Calculations on Cd incorporated on the Ge sublattice in GeSi3 (P-4m2) (an ordered alloy) with DD-RSH-CAM (remark: a charge may not be stable; may be too deep; this method missed its lab check) yield a transition level below conduction band (-1/-2) of 0.13 eV. Calculations on interstitial H in amorphous In-Ga-Sn-Zn oxide (In:Ga:Sn:Zn = 2:1:1:2) (mean over samples) with HISS (remark: a learned potential made the glass; not checked against measurements) yield a transition level below conduction band (+1/-1, between each charge's most stable site, counting only the hydride at -1) of -0.73 eV. Calculations on Cl occupying the oxygen site in a-InGaZnO4 cooled from the melt at 270 K/ps (at an O site originally bonded to Zn at 1.87 Å, Zn at 1.98 Å, In at 2.08 Å, In at 2.22 Å) with HISS (remark: a learned potential made the glass; not checked against measurements; one site in one model; one of its charges may have a lower form; includes a lasting rearrangement of the glass) yield a transition level below conduction band (+1/-1) of -0.39 eV. Calculations on interstitial H in amorphous In-Si oxide (In:Si = 5:1) (155-atom sample no. 3) with DD-PBE0 (remark: a learned potential made the glass; not checked against measurements) yield a transition level below conduction band (+1/-1, between each charge's most stable site, counting only the hydride at -1) of -0.41 eV and a transition level below conduction band (+1/-1, between each charge's most stable site) of -0.03 eV. Calculations on interstitial O in amorphous Ga-Zn oxide (Ga:Zn = 5:1) (at a site where it rests at charge 0 as a peroxide ion, with O bonded to Ga at 1.92 Å, Ga at 2.02 Å, and O bonded to Zn at 1.99 Å, Ga at 2.05 Å) with DFT-r2SCAN (remark: a learned potential made the glass; not checked against measurements, and a related check on crystals missed; the RPA puts such levels lower in energy; one site in one model) yield a transition level below conduction band (0/-2) of 1.64 eV. Calculations on self-trapped holes (a peroxide at charge +2) in amorphous Ga-Zn oxide (Ga:Zn = 2:1) (on atoms within a few Å of an O site at the top of the valence band, originally bonded to Ga at 1.82 Å, Zn at 1.85 Å, Zn at 1.91 Å) with DD-PBE0 (remark: a learned potential made the glass; not checked against measurements, and a related check on crystals missed; one site in one model) yield a transition level below conduction band (+2/0) of 2.96 eV and a transition level above valence band (+2/0) of 1.54 eV. With DFT-r2SCAN, we obtain for a single N-for-O substitution in an amorphous oxide with cation composition In:Ga:Zn = 2:3:1 (at an O site originally bonded to Ga at 1.98 Å, In at 2.14 Å, In at 2.20 Å, In at 2.28 Å) (remark: a learned potential made the glass; not checked against measurements, and a related check on crystals missed; the RPA puts such levels lower in energy; one site in one model) a transition level below conduction band (+1/-1) of 0.40 eV. With DD-RSH-CAM, we obtain for Si incorporated on the O sublattice in rutile GeO2 (P4_2/mnm) (remark: the host's gap may be too wide) a transition level below conduction band (+4/+2) of 1.49 eV. Calculations on oxygen interstitial defect in amorphous In-Ga-Zn oxide of metal composition In:Ga:Zn = 1:1:2 (at a site where it rests at charge 0 as a peroxide ion, with O bonded to Ga at 1.93 Å, Zn at 2.04 Å, and O bonded to Ga at 1.89 Å, Zn at 1.97 Å) with DD-PBE0 (remark: a learned potential made the glass; not checked against measurements, and a related check on crystals missed; a single hole may be bound too weakly; one site in one model) yield a transition level below conduction band (-1/-2) of 2.08 eV and a transition level above valence band (-1/-2) of 1.33 eV. With DD-PBE0, we obtain for a single N-for-O substitution in an amorphous oxide with cation composition In:Ga:Zn = 3:1:1 (at an O site originally bonded to Zn at 1.92 Å, In at 2.06 Å, In at 2.08 Å) (remark: a learned potential made the glass; not checked against measurements, and a related check on crystals missed; a single hole may be bound too weakly; one site in one model; includes a lasting rearrangement of the glass) a transition level below conduction band (+1/0) of 0.68 eV and a transition level above valence band (+1/0) of 2.26 eV. With HSE06 (relaxed in HSE06), we obtain for O vacancy in amorphous Ga–Zn–O with a cation ratio Ga:Zn of 1:2 (mean over sites) (remark: a learned potential made the glass; not checked against measurements; the RPA puts such levels lower in energy) a transition level below conduction band (+2/0) of 0.25 eV and a transition level below conduction band (+2/0, after any downhill hop at each charge) of 0.14 eV. Calculations on amorphous indium gallium oxide (1:5 In:Ga) with one O replaced by F (at an O site originally bonded to Ga at 1.84 Å, Ga at 1.84 Å, Ga at 1.92 Å) with HSE06 (relaxed in HSE06) (remark: a learned potential made the glass; not checked against measurements; one site in one model; one of its charges may have a lower form; it settled at another place or with other bonds; includes a lasting rearrangement of the glass) yield a transition level below conduction band (+1/-1) of -0.52 eV. With DD-PBE0, we obtain for interstitial H in amorphous In2O3 (in cells of 150 atoms) (mean over sites) (remark: a learned potential made the glass; not checked against measurements) a transition level below conduction band (+1/-1, counting only the hydride at -1) of -1.30 eV. Calculations on amorphous gallium zinc oxide (1:1 Ga:Zn) with one O replaced by F (at an O site originally bonded to Ga at 1.86 Å, Ga at 1.87 Å, Zn at 1.93 Å) with HISS (remark: a learned potential made the glass; not checked against measurements; one site in one model; includes a lasting rearrangement of the glass) yield a transition level below conduction band (+1/-1) of 0.28 eV. Calculations on interstitial Ta in Si2ON2 (Cmc21) with DD-RSH-CAM (remark: a lower state may be missing; spin-orbit coupling matters here, and is left out; less sure for a partly filled d or f shell; a charge may not be stable; an unsure finite-size correction; the carriers may be the host's own; the host's gap may be too wide; this method missed its lab check) yield a transition level below conduction band (-3/-5) of 0.04 eV.